DFT results

crystal; system; method; remark; E_th (thermochemical, 0 K) [eV]
gas-phase DEA channel IrCl2(NH2) + e⁻ → IrCl2 + NH2⁻; -; CCSD(T)//ωB97X-D3(BJ); not checked against measurements; 2.00
dissociative attachment process e + SnH(NH2)3 → H + Sn(NH2)3⁻ in the gas phase; -; r²SCAN-D4//ωB97X-D3(BJ); not checked against measurements; 0.90
dissociative electron capture by gaseous HfCl4(PH3) to give HfCl3(PH3) + Cl⁻; -; ωB97M-V//ωB97X-D3(BJ); not checked against measurements; 1.50
the gas-phase dissociative electron attachment e⁻ + Ir(allyl)2 → Ir(allyl) + allyl⁻; -; CCSD(T)//ωB97X-D3(BJ); not checked against measurements; 3.07
gas-phase dissociative electron attachment e⁻ + SnMe2(NMe2) → SnMe2 + NMe2⁻; -; B2GP-PLYP-D3(BJ)//ωB97X-D3(BJ); not checked against measurements; 1.12
dipolar dissociation (DD) channel e⁻ + TeCl(NCO) → Cl⁻ + [Te(NCO)]⁺ + e⁻ (gas phase); -; CCSD(T)//ωB97X-D3(BJ); not checked against measurements; 7.75
gas-phase dissociative ionization e⁻ + GaMe2(nBu) → GaMe(nBu) + CH3⁺ + 2 e⁻; -; PBE0-D3(BJ)//ωB97X-D3(BJ); not checked against measurements; 13.11
gas-phase dissociative ionization e⁻ + 4-MeC6H4NH2 → C7H7⁺ (SMILES Cc1cc[c]cc1) + NH2 + 2 e⁻; parent molecule: 4-methylaniline; PBE0-D3(BJ)//ωB97X-D3(BJ); -; 12.52
gas-phase dissociative electron attachment e⁻ + NbMe4 → NbMe3⁻ + CH3; -; PBE0-D3(BJ)//ωB97X-D3(BJ); not checked against measurements; 2.11
gas-phase dissociative electron attachment e⁻ + GaMe(OH) → GaMe + OH⁻; -; ωB97M-V//ωB97X-D3(BJ); not checked against measurements; 1.13
gas-phase dissociative ionization e⁻ + NiCl2(NCMe) → NiCl(NCMe)⁺ + Cl + 2 e⁻; NCMe: acetonitrile; r²SCAN-D4//ωB97X-D3(BJ); not checked against measurements; 10.71
the gas-phase dissociative electron attachment e⁻ + GaMe2F → GaMe2 + F⁻; -; r²SCAN-D4//ωB97X-D3(BJ); not checked against measurements; 2.49
gas-phase dissociative ionization e⁻ + Ta(NEt2)3 → Ta(NEt2)2⁺ (rearranged) + NEt2 + 2 e⁻; -; r²SCAN-D4//ωB97X-D3(BJ); "not checked against measurements; a ground state's spin is unsure"; 8.81
gas-phase dissociative electron attachment e⁻ + dmbd → CH3C(CH2)C(CH)CH3⁻ + H; parent molecule: 2,3-dimethyl-1,3-butadiene; B2GP-PLYP-D3(BJ)//ωB97X-D3(BJ); not checked against measurements; 3.71
Ir(OAc)⁻ (rearranged structure) + OAc product channel of electron attachment to Ir(OAc)2 in the gas phase; -; PBE0-D3(BJ)//ωB97X-D3(BJ); "not checked against measurements; a ground state's spin is unsure"; 3.13
dissociative electron capture by gaseous CF3I to give CF3 + I⁻; -; PBE0-D3(BJ)//ωB97X-D3(BJ); not checked against measurements; -0.75
dissociative electron capture by gaseous SiHFI2 to give SiFI2 + H⁻; -; B2GP-PLYP-D3(BJ)//ωB97X-D3(BJ); not checked against measurements; 3.11
the gas-phase ion-pair formation e⁻ + Sb(vinyl)3 → Sb(vinyl)2⁺ + C2H3⁻ + e⁻; -; r²SCAN-D4//ωB97X-D3(BJ); not checked against measurements; 9.21
F⁺ + Os + 2e⁻ channel in the electron ionization of gas-phase OsF; -; B2GP-PLYP-D3(BJ)//ωB97X-D3(BJ); "not checked against measurements; includes a large, rough spin-orbit shift"; 21.69
appearance of Cl⁺ from gaseous GeHFCl under electron impact (co-products: GeHF + 2 e⁻); -; CCSD(T)//ωB97X-D3(BJ); not checked against measurements; 15.40
dipolar dissociation (DD) channel e⁻ + SiFClBrI → Cl⁻ + [SiFBrI]⁺ + e⁻ (gas phase); -; B2GP-PLYP-D3(BJ)//ωB97X-D3(BJ); not checked against measurements; 8.70
gas-phase dissociative electron attachment e⁻ + SnH2(OMe) → SnH2⁻ + OCH3; -; B2GP-PLYP-D3(BJ)//ωB97X-D3(BJ); not checked against measurements; 1.08
gas-phase reaction e + Ag(NH3) → NH3⁺ + Ag + 2e; -; r²SCAN-D4//ωB97X-D3(BJ); not checked against measurements; 10.25
appearance of F⁺ from gaseous C3F6 under electron impact (co-products: CF3CFCF + 2 e⁻); parent molecule: hexafluoropropene; ωB97M-V//ωB97X-D3(BJ); -; 22.92